DFT results

Mg2Sn2GeO8 (100) in C2/m, monoclinic (15.0 Å film) was studied in rev-vdW-DF2, where its computed direct band gap equals 2.650 eV.

BaZnIn (010) in C2/m, monoclinic (5.0 Å film) was studied in PBEsol, where its mean nearest-neighbour (NN) spacing equals 2.852 Å, its slab thickness d between the centres of the outermost atoms equals 3.187 Å and its shortest interatomic contact equals 2.462 Å.

TlInCuCl2Br2 in Cmcm, orthorhombic was studied in r2SCAN, where its N(E) within ~0.4 eV of EF equals 0.417 states/eV per atom.

Within HSE06, Sn substituting for Si in Ag2CdSiS4 in Pmn21 (1 in 4) is found to have a substitution energy of 1.06 eV.

Rhenium replacing germanium (Re_Ge) in GeS2 in P42/nmc, tetragonal (1 in 8) was studied in optB88-vdW (remark: doubtful: it includes the strain energy of another functional's geometry), where its substitution energy equals 1.16 eV.

FeRh2In (110) in Fm-3m, cubic (8.7 Å film) was studied in r2SCAN+rVV10, where its N(E) within ~0.2 eV of EF equals 0.472 states/eV per atom, its electron spin polarization in an energy window around EF equals -28.13 % and its maximum local spin moment equals 3.492 μ_B.

VRu2Si in P4/mmm was studied in PBEsol+DMFT, where its largest long-lived d-shell local moment in the paramagnetic state equals 0.501 μ_B and its highest instantaneous on-site magnetic moment of the d electrons equals 1.855 μ_B.

A neutral palladium interstitial (Pd_i) in PdAu12Ag3 in P4/mmm, tetragonal (32-atom cell, from the pure elements) was studied in PBEsol, where its formation energy E_f equals 3.89 eV.

Sc2SbTe in P63/mmc, hexagonal was studied in HSE06 (remark: doubtful: it includes the strain energy of another functional's geometry), where its formation energy equals -1.27 eV per atom.

A neutral vacant aluminum site (Va_Al) in Gd3AlO6 in Cmc21, orthorhombic (40-atom cell) was studied in PBEsol (remark: doubtful), where its average outward breathing displacement of the defect's nearest neighbours equals 0.345 Å and its largest atomic shift in the host crystal equals 0.412 Å.

A (110) surface slab of Al2Se3 (about 7 Å thick) was studied in mBEEF, where its electron affinity χ equals 3.56 eV.

Within EAM (force field), WPt12 in Im-3, cubic (remark: without LO-TO splitting) is found to have a highest phonon wavenumber at q = 0 (without LO–TO splitting) of 169 1/cm.

GdCuO3 in Pnma was studied in PBEsol, where its bulk elastic modulus equals 128 GPa.

Rhenium replacing indium (Re_In) in In2Si2O7 in Fd-3m, cubic (1 in 8) was studied in PBEsol (remark: doubtful), where its net spin magnetisation per cell equals 0.111 μ_B and its maximum local spin moment equals 0.066 μ_B.

Within HSE06, a neutral vacant tellurium site (Va_Te) in ZnAl2Se3Te in P1, triclinic (35-atom cell, from the pure elements) is found to have a formation energy E_f of 2.86 eV.

Within PBEsol, Li2TlCl3 in P-4m2 is found to have an effective mass of electrons of 0.45 m0.

Within r2SCAN+D3(BJ), V7Al in R-3m, rhombohedral is found to have a N(E) within ~0.4 eV of EF of 1.258 states/eV per atom.

Within MS-PBEl, Ca2MgO3 (010) in Immm, orthorhombic (11.6 Å film) (remark: doubtful: it includes the strain energy of another functional's geometry) is found to have a specific surface energy of 0.56 J m⁻².

Within PBEsol, the (100) surface of Rh6CoPt2 in C2/m (10.8 Å film) is found to have a net magnetization of 0.35 μB/atom.

A neutral vacant palladium site (Va_Pd) in BaCa3Pd in I4mm, tetragonal (25-atom cell, from the pure elements) was studied in PBEsol, where its formation energy E_f equals 1.46 eV.

Within MACE-MPA-0 (machine-learned potential), a neutral Mg-on-Zn antisite (site 1 of 4) in MgHgZn4S6 in P3m1 (36-atom cell, from the pure elements) is found to have a formation energy E_f of -1.22 eV.

Lithium replacing gallium (Li_Ga) (site 2 of 3) in Ga7Te10 in R32, rhombohedral (1 in 14) was studied in HSE06, where its a-axis lattice constant equals 14.75 Å, its lattice constant c equals 17.90 Å, its average distance from the impurity site to the 4 nearest atoms equals 2.732 Å and its volume change per atom equals 1.208 %.

CsZnI3 in C2/m, monoclinic was studied in HSEsol, where its computed direct band gap equals 4.141 eV.

CoAlO4 in Cmmm, orthorhombic was studied in r2SCAN, where its bulk elastic modulus equals 231 GPa.